r2SCAN+rVV10//rev-vdW-DF2 predicts that CHNH₂ adsorbate on NiSi₂(111), Si-terminated (remark: the same calculation in rev-vdW-DF2 missed its lab check) has a formation energy (against CH4(g), NH3(g) and H2(g)) of 1.59 eV. harmonic transition-state theory on optB88-vdW//rev-vdW-DF2 gives surface decomposition of SiF₂I₂* to SiFI₂* + F* on the Si termination of Mo₃Si(110) (remark: the same calculation in rev-vdW-DF2 missed its lab check on barriers) a log10 of the forward rate constant in s⁻¹ (200 °C) of -0.1, a log10 of the forward rate constant in s⁻¹ (300 °C) of 2.2, a log10 of the forward rate constant in s⁻¹ (400 °C) of 3.8, a log10 of the backward rate constant in s⁻¹ (300 °C, per site at unit coverages) of -1.1 and a log10 of the reaction probability per collision from the gas (300 °C) of -0.3. one-shot HSE06 on r2SCAN+rVV10 orbitals and geometries predicts that a free-standing (100) film of 6 cation layers cut from polar orthorhombic (Pca21) ZrO2 (polar axis c, with 1 × (3 O replaced by 2 N) on each face per 26 Å² cell) (remark: this method missed its lab check; the k-mesh can miss a band edge) has an ionisation energy (from the bulk band edge, face with the higher vacuum level) of 8.31 eV and an ionisation energy (from the bulk band edge, face with the lower vacuum level) of 8.27 eV. LAK on r2SCAN geometries predicts that an O atom (bonded to 2 In, 1 Ga and 1 Zn at 1.93 to 2.28 Å) in amorphous InGaZnO4 of low density (5.24 g/cm³) (defect-free, quenched sample 4) (remark: such values missed their lab check; a learned potential made the glass) has a quadrupole coupling C_Q of ¹⁷O of -1.48 MHz. ωB97M-V without VV10//ωB97X-D3(BJ) predicts that gaseous SrS (name: strontium monosulfide) has a dipole moment of 11.76 D. transition-state theory on optB88-vdW//r2SCAN+rVV10 (no better than guessing on published processes) predicts that the initial uptake of bis(acetylacetonato)dioxomolybdenum with no inhibitor on Mo(110) (bare) against a-Si₃N₄ terminated by NH₂ at 4.3 per nm² and NH at 4.3 per nm² (precursor supplied at 10 Pa) (remark: r2SCAN+rVV10 missed its lab check on sticking probabilities; first steps on ideal surfaces, not a film's selectivity; one patch of a glass that a learned potential made; the slab has a lower form; this approach missed its lab check on selectivity; uptake on Mo(110) may be too high; uptake on Si3N4 may be too low) has a log10 of the uptake rate on Mo(110) over that on Si3N4 (150 °C) of 0.1, a log10 of the uptake rate on Mo(110) over that on Si3N4 (250 °C) of 0.8 and a log10 of the uptake rate on Mo(110) over that on Si3N4 (350 °C) of 1.7. r2SCAN meta-GGA predicts that H at an interstitial site in amorphous In-Ga-Zn oxide (In:Ga:Zn = 10:1:1 at. ratio) (H attached to both In (1.82 Å) and Zn (2.16 Å), 2.61 Å from the closest O, charge state q = -1) (remark: a learned potential made the glass; this method's wavenumbers just missed their lab check) has a highest harmonic wavenumber of H of 1354 cm-1 and a Bader charge of H of -0.41 e. PBE0-D3(BJ)//ωB97X-D3(BJ) gives an intermediate of the gas-phase ligand exchange RhCl(PF3)2 + SiH2Cl2 → RhH(PF3)2 + SiHCl3 (singlet, whose only reacting bonds are the old Rh-Cl and the new Rh-H) (remark: not checked against measurements) an enthalpy at 298 K relative to the separated reactants of -97.3 kJ/mol. r2SCAN ΔSCF on r2SCAN+rVV10 geometries gives GaN(10-10), with one OH on each top Ga and one H on each top N (remark: its lab check passed, but had no case like this) a core-level N 1s binding energy (interior line, about 6 Å deep, from the vacuum level, calibrated to one measured line) of 402.17 eV. HSE06 ΔSCF on r2SCAN geometries predicts that a Ga atom (neighbours O at 1.89, 1.90, 1.90 and 2.00 Å; H at 1.69 Å; nearest metal Ga at 2.87 Å; 1.69 Å from the defect) at an O vacancy holding one H (charge -1; as H on metal; the missing O was bonded to 1 In and 2 Ga; nearest metals Ga at 2.0 Å, In at 2.1 Å, Ga at 2.2 Å, Ga at 2.6 Å and Ga at 3.4 Å) in amorphous indium gallium zinc oxide with an atomic ratio of In:Ga:Zn = 2:3:1 (remark: not checked against measurements; a learned potential made the glass; it may ionize in a larger cell; metals trap two of the electrons, and in HSE06 such forms are almost never as stable as charge +1; without the cell's charged background, about 0.2 eV higher per unit of positive charge) has a core-level Ga 2p binding-energy shift (relative to its element's mean in the defect-free film) of -0.22 eV. LC-ωPBE-D3(BJ)/SMD//B3LYP-D4 predicts that the aqueous cleavage of the Si-O bond of Si(OH)-O at a corner of the cage Si4O6, whose other corners bear H (a cluster model of SiO2) by HF with H3O⁺ (associative mechanism, 3 additional explicit waters, preformed etchant complex at 1 mol/L) (remark: this method missed its lab check) has a Gibbs energy barrier at 25 °C (largest rise from the reactants or any minimum reached first) of 50.4 kJ/mol and a log10 of the Eyring rate per bond in s⁻¹ (25 °C, 1 mol/L of preassociated etchant) of 4.0. transition-state theory on rev-vdW-DF2//r2SCAN+rVV10 predicts that bis(ethylbenzene)molybdenum adsorbed on a full inhibitor layer of acetylacetone (enol) (bound by Hacac → C5H7O2* + ½ H2; 2.7 per nm²), less one molecule per cell, on pristine W(110) (lateral cell area: 1.48 nm²) (remark: not checked against measurements; with estimated vibrations) has a Arrhenius activation energy of molecular desorption (250 °C) of 0.98 eV, a log10 of the rate constant of molecular desorption in s⁻¹ (150 °C) of 8.2, a log10 of the rate constant of molecular desorption in s⁻¹ (250 °C) of 10.5 and a log10 of the rate constant of molecular desorption in s⁻¹ (350 °C) of 12.0. r2SCAN+rVV10 gives hexafluorobutadiene adsorbed on a free monolayer of MoS2, with one top S in 16 missing (adsorbed without dissociation, 0.72/nm²) a shortest nonbonded distance from adsorbate C to surface S of 3.36 Å. transition-state theory on r2SCAN+rVV10 gives the reaction Si-H* + SiH3(NSi2H6) → Si-NSi2H6* + SiH4 on Si(100)-2×1:H, with a single H on every dimer atom (1.18 nm² supercell, gas pressure 10 Pa) (remark: this method missed its lab check on sticking probabilities; the saddle covers only part of the step; with estimated vibrations) a log10 of the net rate per site in s⁻¹, ignoring competing reactions (150 °C) of -17.7, a log10 of the net rate per site in s⁻¹, ignoring competing reactions (250 °C) of -14.7, a log10 of the net rate per site in s⁻¹, ignoring competing reactions (350 °C) of -12.6 and a log10 of the net rate per site in s⁻¹, ignoring competing reactions (450 °C) of -11.1. r2SCAN+rVV10 predicts that single Y atom on freestanding graphene with a divacancy whose 4 edge carbons each bind a single H (at the preferred binding site) has a distance from the sheet's mid-plane of 1.18 Å, a Bader charge of Y of 1.77 e and a shortest Y-C distance of 2.41 Å. r2SCAN meta-GGA gives an O atom (bonded to 2 In and 2 Zn; 3.54 Å from the defect) at interstitial H (charge +1; as a hydroxyl; nearest metals Zn at 2.5 Å, In at 2.6 Å, Ga at 2.6 Å, In at 3.3 Å and Ga at 3.4 Å) in amorphous In-Ga-Zn oxide (In:Ga:Zn = 4:2:3) (remark: such values missed their lab check; a learned potential made the glass; includes a lasting rearrangement of the glass) a quadrupole coupling C_Q of ¹⁷O of 2.28 MHz and a field-gradient asymmetry η of 0.09. B2GP-PLYP-D3(BJ)//ωB97X-D3(BJ) gives the gas-phase electron-impact dissociative ionization NbBr₄ + e⁻ → Br⁺ + NbBr₃ + 2e⁻ (remark: not checked against measurements) a thermochemical threshold energy at 0 K of 15.34 eV. HSE06 on r2SCAN geometries predicts that an In atom (bonded to 5 O at 2.09 to 2.23 Å) (the lower in coupling of 2 such) in amorphous In-Ga-Zn oxide (In:Ga:Zn = 2:2:1) (defect-free, quenched sample 5) (remark: such values missed their lab check, which had only other elements; a learned potential made the glass; the sign means little, as η is near 1) has a quadrupole coupling C_Q of ¹¹⁵In of 180 MHz. transition-state theory on r2SCAN+rVV10 predicts that the reaction MoO2Cl2 → MoO2Cl2* (between the inhibitors) at a full inhibitor layer of ethanethiol (bound by EtSH → C2H5S* + ½ H2; 5.9 per nm²) on pristine Mo(110) (1.54 nm² supercell, gas pressure 10 Pa) (remark: not checked against measurements; from a constrained structure, not a true saddle; the adsorbed precursor is ionized, so this holds only at about one per cell; the inhibitors move aside, over an unknown barrier; the top may be a constrained point on the way into the layer; with estimated vibrations) has a log10 of the net rate per site in s⁻¹, ignoring competing reactions (250 °C) of 2.7, a log10 of the net rate per site in s⁻¹, ignoring competing reactions (400 °C) of 2.0 and a log10 of the net rate per site in s⁻¹, ignoring competing reactions (550 °C) of 1.6. r2SCAN meta-GGA predicts that an In atom (bonded to 6 O at 2.12 to 2.31 Å) in amorphous In-Zn oxide (In:Zn = 5:1) (defect-free, quenched sample 2) (remark: such values missed their lab check, which had only other elements; a learned potential made the glass) has a quadrupole coupling C_Q of ¹¹⁵In of -95 MHz and a field-gradient asymmetry η of 0.58. PBEsol at r2SCAN's lattice predicts that a boron-on-silicon substitution paired with a nitrogen-on-oxygen substitution (B_Si–N_O) in alpha-quartz SiO₂ (space group No. 154) (q = +1, point group C1) has a mean distance from B to 2 O neighbours (for the defect's B) of 1.336 Å and a bond length N-O (at the defect) of 1.338 Å. PBEsol ΔSCF on r2SCAN geometries gives an O atom (bonded to 2 Ta at 2.16 to 2.23 Å and 2 Hf at 2.22 to 2.31 Å; 1.8 Å from the defect's centre; 1.9 Å into the amorphous HfO2 from the electrode's outer plane) at an O vacancy (2.0 Å into the amorphous HfO2 from the electrode's outer plane) in a stack of amorphous HfO₂ sandwiched between TaN(001) electrodes with 4.8 additional O atoms/nm² (remark: atoms' shifts narrowly missed their lab check; one small model of the interface; the stack has a lower, rebuilt form; includes a wider rearrangement of the stack; atoms move off their sites; a lower structure may be missing; the oxide's binding energies are probably too high) a core-level O 1s binding energy (from the Fermi level, calibrated to one measured line) of 530.88 eV. scalar-relativistic r2SCAN gives a neutral Ga atom interacting with a neutral In atom in vacuum (lowest-energy electronic state found) a highest occupied orbital energy (0.3 Å apart) of -3.63 eV, a highest occupied orbital energy (0.35 Å apart) of -1.06 eV, a highest occupied orbital energy (0.4 Å apart) of -4.35 eV, a highest occupied orbital energy (0.45 Å apart) of -6.89 eV, a highest occupied orbital energy (0.5 Å apart) of -6.85 eV and a highest occupied orbital energy (0.6 Å apart) of -6.21 eV. r2SCAN ΔSCF gives an O atom (of a hydroxyl; neighbours In at 2.16 Å (which has 5 O), In at 2.22 Å (6 O); H at 0.980 Å; 0.98 Å from the defect) at interstitial H (charge +1; as a hydroxyl; nearest metals Zn at 2.5 Å, In at 2.6 Å, In at 2.7 Å, In at 2.9 Å and In at 3.2 Å) in amorphous indium gallium zinc oxide with an atomic ratio of In:Ga:Zn = 2:1:1 (remark: a learned potential made the glass; without the cell's charged background, about 0.2 eV higher per unit of positive charge) a core-level O 1s binding-energy shift (relative to its element's mean in the defect-free film) of 1.69 eV. r2SCAN+rVV10 predicts that the (100) 180° domain wall in orthorhombic Pca21 Hf₀.₅Zr₀.₅O₂ (with the tetragonal pattern reversed and the polar layers in register, cations ordered in planes that alternate along c, at -2% biaxial strain across the polar axis) (remark: not checked against measurements) has a wall energy of 159.7 mJ/m², a barrier for the whole wall to move one step (with oxygen crossing the cation plane) of 48.9 mJ/m², a field that removes the barrier for the whole wall to move at 0 K (with oxygen crossing the cation plane) of 3.9 MV/cm, a change in polarization across the wall (with oxygen crossing the cation plane) of 131.5 μC/cm² and an expansion across the wall of -5 pm. LAK on r2SCAN geometries predicts that an O atom (bonded to 4 Zn at 1.86 to 2.08 Å) in amorphous InZnO_x (In/Zn = 1/3) (defect-free quenched configuration #1) (remark: such values missed their lab check; a learned potential made the glass) has a quadrupole coupling C_Q of ¹⁷O of 2.60 MHz. scalar-relativistic r2SCAN predicts that a neutral Ru atom interacting with a neutral Re atom in vacuum (lowest electronic state found, unrestricted calculation) has an expectation value of S² (1.4 Å apart) of 3.77, an expectation value of S² (1.5 Å apart) of 3.77, an expectation value of S² (1.6 Å apart) of 3.77, an expectation value of S² (1.8 Å apart) of 3.78 and an expectation value of S² (2 Å apart) of 3.78. HSE06 hybrid DFT predicts that an N vacancy close to the interface between SiO₂ and the underlying Si₃N₄ (d = 3.1 Å from interface 1 into a-Si₃N₄, local coordination 3 × Si) (remark: one site in one model; this method missed its lab check) has a vertical level above valence band of amorphous Si3N4 (charge +1 to 0) of 3.57 eV, a relaxation energy after the vertical transition (charge +1 to 0) of 1.67 eV, a vertical level above valence band of amorphous Si3N4 (charge 0 to +1) of 0.47 eV, a relaxation energy after the vertical transition (charge 0 to +1) of 1.42 eV and a mass-weighted displacement ΔQ between the charge states (+1/0) of 3.3 amu^½ Å. PBEsol ΔSCF on r2SCAN+rVV10 geometries predicts that a Cl atom (in AlCl2; bonded to Al; accepting 3 H bonds from N; one of 2 alike) of the adsorbed product of the step N-H* + AlCl3 → N-AlCl2* + HCl on AlN(10-10) with one NH₂ adsorbed at each top-layer Al site and one H at each top-layer N site (areal coverage of 1.08 per square nanometer) (remark: its lab check passed, but had no case like this; the product may have lower forms) has a core-level Cl 2p3/2 binding energy (from the vacuum level of the adsorbate-free surface, calibrated to one measured line) of 203.51 eV. optB88-vdW//rev-vdW-DF2 predicts that Ir(acac)(CO)2 adsorbed on Ir(111) precovered with 6.2 CH3 per nm² (1.61 nm² cell, acac: acetylacetonate) (remark: a rough estimate, and no saddle; the path's top lies elsewhere) has an energy to press the molecule through the layer, relative to the gas of -0.18 eV. HSE06 hybrid DFT predicts that the •Ge≡Ge3 defect near the GeO₂/Ge(001) interface (1.5 Å into the Ge from interface 2, total charge 0, reaction: Ge• + HF → Ge-F + H) (remark: one path at one site in one model; the released atom ends up bonded, not free; not checked against measurements) has an energy of the final state relative to the neutral dangling bond alone and HF in the gas of 0.75 eV and a reaction energy from separated reactants to separated products of 1.83 eV. r2SCAN meta-GGA predicts that an O atom (bonded to 1 In, 1 Ga and 1 Zn; 3.90 Å from the defect) at interstitial H (charge +1; as a hydroxyl; nearest metals Zn at 2.3 Å, Zn at 2.3 Å, Zn at 2.5 Å, In at 2.6 Å and In at 2.7 Å) in amorphous indium gallium zinc oxide with an atomic ratio of In:Ga:Zn = 3:1:2 (remark: such values missed their lab check; a learned potential made the glass) has a quadrupole coupling C_Q of ¹⁷O of -4.04 MHz and a field-gradient asymmetry η of 0.21.